formula, space group, theory, remark, result
antiperovskite Ba₃SnO, -, DFT (PBE), -, net magnetic moment 0.00 μB per atom
Pb2PtBr6, P21/c, r2SCAN+rVV10, -, net magnetic moment 0.00 μB per atom
tetragonal Lu₂SF₄, #127, DFT (r2SCAN), -, net magnetic moment 0.00 μB per atom
rhombohedral RbYO₂, #166, hybrid DFT (HSE06), -, calculated band gap 5.17 eV
tetragonal NiGa₂, #123, DFT (r2SCAN), -, net magnetic moment 0.00 μB per atom
"MoSe2, doped with 10^19.3 cm⁻³ Nb, grown at 1100 °C with anion share 0.75", -, r2SCAN, an upper limit, log10 of the compensating charge per cm³ 12
triclinic NaSbAsF₇, #1, DFT (r2SCAN), -, net magnetic moment 0.00 μB per atom
monoclinic Sb₃O₄Cl, #13, DFT (r2SCAN), -, net magnetic moment 0.00 μB per atom